potassium cuprate(III) (KCuO<sub>2</sub>) (Cmcm) by HSE06 hybrid DFT => theoretical bandgap energy 3.00 eV
barium sulphate (BaSO<sub>4</sub>) (I4<sub>1</sub>/amd) by DD-r2SCANH with spin-orbit coupling => theoretical bandgap energy 9.65 eV
SnSi<sub>3</sub>S<sub>8</sub> (P1), start: r²SCAN by GW (G0W0@r2SCAN) => theoretical bandgap energy 4.21 eV
Cs2CuBeF6 (P21/m) by r2SCAN meta-GGA => theoretical bandgap energy 2.46 eV
ZnRh<sub>2</sub>Mg (Fm-3m) by r2SCAN meta-GGA => theoretical bandgap energy 0.00 eV
BaLi<sub>2</sub>SiSe<sub>4</sub> (P3<sub>1</sub>21) by HSEsol => theoretical bandgap energy 3.54 eV [experimental value: BaLi2SiSe4 (tetragonal, I-42m): band gap 2.47 eV]
CsCdP7 (P321) by HSE06 hybrid DFT => theoretical bandgap energy 2.80 eV
SnSr<sub>2</sub>Cl<sub>6</sub> (Immm) by HSE06 hybrid DFT => theoretical bandgap energy 4.50 eV
cadmium perrhenate (CdRe<sub>2</sub>O<sub>8</sub>) (P-3m1) by r2SCANh => theoretical bandgap energy 5.67 eV
PtRuV (Cmmm) by r2SCAN meta-GGA => theoretical bandgap energy 0.00 eV
Pt<sub>3</sub>Cu<sub>2</sub>S<sub>4</sub> (P2<sub>1</sub>/c) by HSE06 hybrid DFT => theoretical bandgap energy 0.88 eV
brucite (MDH) by HSE06 hybrid DFT => theoretical bandgap energy 6.28 eV